Calculated properties

Formula & Case & Functional & Remark & Result \\
\hline
clean TiN(100) surface & reaction [C7H8N]* + MoCl5 → Cl* + [C7H8N]MoCl4* at a full inhibitor layer of p-toluidine (bound by toluidine → C7H8N* + ½ H2; 5.6 per nm²), less one molecule per cell,, 1.78 nm² supercell, gas pressure 10 Pa & transition-state theory on optB88-vdW//r2SCAN+rVV10 & not checked against measurements; each molecule is taken to wait as the bound ion; from a constrained structure, not a true saddle; in the adsorbed product the ligand only bridges to the surface; the top may be a constrained point on the way into the layer; the top of the way in, as none of the reaction's own was located; with estimated vibrations & log10 of the reverse rate constant in s⁻¹ at 400 °C 2.4 \\
Pt(111) (clean surface) & reaction Ru(cymene)(chd) → Ru(chd)* + cymene* (Ru(cymene)(chd) = (1,3-cyclohexadiene)(p-cymene)ruthenium), surface cell area 1.07 nm² & RPBE//r2SCAN+rVV10 & not checked against measurements; its electronic state is in doubt & reaction energy to the adsorbed products, relative to the separated reactants 0.47 eV \\
α-cristobalite SiO2(101) with 4.9 single silanols per nm² & reaction O-H* + Ru(PhEt)(Et-chd) → O-Ru(Et-chd)(PhEt·H)* (Ru(PhEt)(Et-chd) = (1-ethyl-1,4-cyclohexadiene)(ethylbenzene)ruthenium), 1.63 nm² cell, gas at 10 Pa & transition-state theory on optB88-vdW//r2SCAN+rVV10 & r2SCAN+rVV10 missed its lab check on sticking probabilities; a lower path may exist; the product can fall back, so it assumes a further step that takes 1 s; with estimated vibrations & log10 of the net rate per site in s⁻¹ at 150 °C, ignoring competing reactions -10.9; log10 of the net rate per site in s⁻¹ at 250 °C, ignoring competing reactions -11.8; log10 of the net rate per site in s⁻¹ at 350 °C, ignoring competing reactions -12.4; log10 of the net rate per site in s⁻¹ at 450 °C, ignoring competing reactions -12.8 \\
clean a-HfO$_2$ surface & methoxo(methyl)bis(methylcyclopentadienyl)hafnium adsorbed, surface cell area 1.19 nm² & optB88-vdW//r2SCAN+rVV10 & not checked against measurements; crowded by its periodic images; one patch of a glass that a learned potential made; the adsorbed molecule has a nearly broken bond & molecular adsorption energy, E(surface + molecule) − E(surface) − E(molecule) -2.79 eV \\
Mo(110) (clean surface) & tricarbonyl(cycloheptatriene)molybdenum adsorbed on a full inhibitor layer of acetic acid (bound by AcOH → C2H3O* + O* + ½ H2; 3.9 per nm²), surface cell area 1.54 nm² & r2SCAN+rVV10 & not checked against measurements & molecular adsorption energy, E(surface + molecule) − E(surface) − E(molecule) -0.83 eV \\
F-terminated amorphous Al$_2$O$_3$ (7.2 F nm⁻²) & reaction [C6H7N]* + HfCl4 → [C6H7N]·HfCl4 at a full inhibitor layer of aniline (bound by aniline → aniline*; 0.9 per nm²), 1.11 nm² supercell, gas pressure 10 Pa & transition-state theory on ωB97M-V//r2SCAN+rVV10 & not checked against measurements; no saddle was found; one patch of a glass that a learned potential made; the products lie above the transition state; the slab has a lower form; with estimated vibrations & log10 of the net rate per site in s⁻¹ at 150 °C, ignoring competing reactions -11.8; log10 of the net rate per site in s⁻¹ at 250 °C, ignoring competing reactions -5.9; log10 of the net rate per site in s⁻¹ at 350 °C, ignoring competing reactions -3.7 \\
amorphous TiO2 with 4.1 OH per nm² & reaction Mo(C6H6)2 → Mo(C6H6)* + C6H6, 1.46 nm² cell, gas at 10 Pa & transition-state theory on rev-vdW-DF2//r2SCAN+rVV10 & not checked against measurements; its electronic state is in doubt; one patch of a glass that a learned potential made & E$_a$,des of the gaseous product at 250 °C (Arrhenius) 0.37 eV; lg(k$_{des}$/s⁻¹) for gaseous product desorption, T = 250 °C 12.7 \\
W(110) (clean surface) & reaction Hf(NMe2)4 → C8H23HfN4* + H* (by C-H scission; Hf(NMe2)4 = tetrakis(dimethylamido)hafnium) at a full inhibitor layer of butyltrihydroxysilane (bound by Si(nBu)(OH)3 → SiC4H11O3* + ½ H2; 5.4 per nm²), less one molecule per cell,, surface cell area 1.48 nm² & optB88-vdW//r2SCAN+rVV10 & not checked against measurements; from a constrained structure, not a true saddle; the reference layer relaxed to a lower form & apparent activation energy relative to the separated reactants 4.58 eV; activation barrier from the adsorbed state 5.41 eV; change in transition-state energy on inhibition, inhibited minus uninhibited, most favourable site on each surface 7.51 eV \\
bare Cu(111) & bis(2,4-dimethylpentadienyl)ruthenium adsorbed on a full inhibitor layer of aniline (bound by aniline → C6H6N* + ½ H2; 5.4 per nm²), 1.48 nm² cell & r2SCAN+rVV10 & not checked against measurements & molecular adsorption energy, E(surface + molecule) − E(surface) − E(molecule) -0.52 eV \\
Co(0001) (clean surface) & reaction RuCpEt(CO)2 → Ru(C5H5)(CO)2* + Et* (RuCpEt(CO)2 = dicarbonyl(cyclopentadienyl)(ethyl)ruthenium), surface cell area 0.84 nm² & optB88-vdW//r2SCAN+rVV10 & r2SCAN+rVV10 missed its lab check on barriers; a lower path may exist; a structure isn't fully relaxed & activation barrier from the adsorbed state 0.59 eV; apparent activation energy relative to the separated reactants -1.34 eV \\
Ru(10$\bar{1}$0) (clean surface) & reaction Ru(EtCp)2 → C14H17Ru* + H* (by C-H scission; Ru(EtCp)2 = bis(ethylcyclopentadienyl)ruthenium) at a full inhibitor layer of aniline (bound by aniline → C6H6N* + ½ H2; 3.3 per nm²), less one molecule per cell,, 0.92 nm² supercell, gas pressure 10 Pa & transition-state theory on r2SCAN+rVV10 & not checked against measurements; r2SCAN+rVV10's magnetism here may be an artefact; with estimated vibrations & log10 of the reverse rate constant in s⁻¹ at 250 °C 7.1; base-10 logarithm of the reactive sticking coefficient, 250 °C 0.0 \\
amorphous WO$_3$ slab with a surface OH density of 4.1 per nm², modeling the native oxide on tungsten & reaction C5H13O2Si* + H2O → C5H14O3Si + H* at a full inhibitor layer of trimethoxy(propyl)silane (bound by Si(nPr)(OMe)3 + H* → SiC5H13O2* + CH4O; 2.0 per nm²), surface cell area 1.46 nm² & r2SCAN+rVV10 & this method missed its lab check on layers' densities and losses; one patch of a glass that a learned potential made & activation barrier from the adsorbed state 0.91 eV; apparent activation energy relative to the separated reactants 0.53 eV; reaction energy to the adsorbed products, relative to the separated reactants -0.25 eV; reaction energy to the fully separated products, referenced to the separated reactants 0.92 eV; energy of desorption of the volatile product 1.17 eV \\
amorphous MoO3 with 4.1 OH per nm² (a model of molybdenum's native oxide) & tetrakis(dimethylamido)hafnium adsorbed on a full inhibitor layer of bis(dimethylamino)dimethylsilane (bound by SiMe2(NMe2)2 + H* → SiC4H12N* + C2H7N; 2.0 per nm²), 1.46 nm² cell & optB88-vdW//r2SCAN+rVV10 & not checked against measurements; includes a rearrangement of the surface; one patch of a glass that a learned potential made & molecular adsorption energy, E(surface + molecule) − E(surface) − E(molecule) -1.46 eV \\
OH-terminated wurtzite ZnO(0001) with a bridging hydroxyl density of 5.6 nm⁻² & MoF6 adsorbed, surface cell area 1.08 nm² & transition-state theory on HSE06-D3(BJ)//r2SCAN+rVV10 & not checked against measurements; includes a rearrangement of the surface; the polar slab has an unscreened field & Arrhenius activation energy of molecular desorption at 250 °C 3.31 eV; log10(k$_{des}$/s⁻¹) for molecular desorption at 150 °C -22.1; log10(k$_{des}$/s⁻¹) for molecular desorption at 250 °C -14.5; log10(k$_{des}$/s⁻¹) for molecular desorption at 350 °C -9.4; log10(k$_{des}$/s⁻¹) for molecular desorption at 450 °C -5.7 \\
amorphous Si$_3$N$_4$ surface with 4.3 F atoms and 4.3 NH groups per nm² & bis(cyclopentadienyl)ruthenium adsorbed, 1.16 nm² supercell, gas pressure 10 Pa & transition-state theory on ωB97M-V//r2SCAN+rVV10 & not checked against measurements; one patch of a glass that a learned potential made; the slab has a lower form & log₁₀ of the equilibrium fractional surface coverage of the undissociated molecule at 250 °C, reactions excluded -6.2 \\
hydroxylated hexagonal La2O3(0001), with 10.0 OH per nm² & reaction O-H* + MoO2Cl2 → O-MoOCl2(OH)*, 1.20 nm² cell, gas at 10 Pa & transition-state theory on ωB97M-V//r2SCAN+rVV10 & r2SCAN+rVV10 missed its lab check on sticking probabilities; a higher saddle may lie on the way; includes a surface proton's move; other bonds change too; the product can fall back, so it assumes a further step that takes 1 s; the saddle may be that of another motion; the slab has a lower form; the surface has many forms, and lower ones may exist; with estimated vibrations & log10 of the net rate per site in s⁻¹ at 150 °C, ignoring competing reactions -8.8; log10 of the net rate per site in s⁻¹ at 250 °C, ignoring competing reactions -7.1; log10 of the net rate per site in s⁻¹ at 350 °C, ignoring competing reactions -5.9; log10 of the net rate per site in s⁻¹ at 450 °C, ignoring competing reactions -5.0 \\